First-principles data

LC-ωPBE-D3(BJ)/SMD//B3LYP-D4 with no outer waters predicts that the aqueous conversion of [Zn(NO3)(H2O)5]⁺ (octahedral, singlet, ligand bound by 1 O) to [Zn(NO3)(H2O)4]⁺ (octahedral, singlet, ligand bound by 2 O) (balanced by liquid water; ligand, in any protonation state: nitrate) (remark: not checked against measurements) has a Gibbs energy change under standard-state conditions at 25 °C of -8.0 kJ/mol.

r2SCAN+rVV10 gives hexagonal wurtzite AlN containing scandium on 41.7% of cation sites, arranged as whole columns along [0001] (stress: 0, cell: Al$_{28}$Sc$_{20}$N$_{48}$, polarization reversal path: lowest found without constraints, formula units switched: 48) (remark: not checked against measurements) a polarization reversal barrier of 56.3 meV per formula unit.

DFT-r2SCAN predicts that an O atom (bonded to 2 In and 1 Ga; to 2 In, 1 Ga and 1 Zn without the defect; 2.78 Å from the defect) at an O vacancy holding one H (charge +1; as H on metal; the missing O was bonded to 3 In and 1 Ga; nearest metals Ga at 1.9 Å, In at 2.2 Å, In at 2.4 Å, In at 2.5 Å and Ga at 3.4 Å) in amorphous mixed oxide of indium, gallium and zinc in the atomic proportions 2:1:2 (remark: such values missed their lab check; a learned potential made the glass) has a nuclear quadrupole coupling constant C_Q of ¹⁷O of 3.57 MHz and an asymmetry parameter η of the electric field gradient tensor of 0.64.

ωB97M-V/C-PCM//B3LYP-D4 predicts that Si-Ge bond oxidation by H$_2$O$_2$ + F⁻ (aqueous, SiGe cluster model SiH$_2$(GeH$_3$)-GeH$_3$) (stepwise oxidation by 1 molar preassociated etchant with 3 added explicit waters) (remark: this method missed its lab check; the change with temperature is unreliable; ωB97M-V's barriers for Ge and SiGe are far above those from measured etch rates) has a log₁₀(k$_{TST}$/s⁻¹) per bond (80 °C, [preassociated etchant] = 1 M) of -2.8.